AlPO4 with the CAN topology at 480 K and 6 bar, 10% SF6 in N2, desorption at 0.02 bar / the DFT code (rVV10) / fraction released: 49.3 %
AFI-type SiO2 at 370 K and 3 bar, 10% SF6 in N2, emptied to 0.02 bar / PBE-D4 / fraction released: 31.0 %